Computed values

1. BrFrI₂Na₂ (#8): GGA-PBEsol softest optical mode frequency at q = 0 (negative if unstable) 23.28 1/cm, relative permittivity εr (electronic contribution, averaged over directions) 3.282, direction-averaged n(0) 1.812
2. AlInO₃ (#160), under 12 GPa: r²SCAN (remark: without LO-TO splitting) maximum zone-center phonon frequency (no LO-TO splitting) 721 1/cm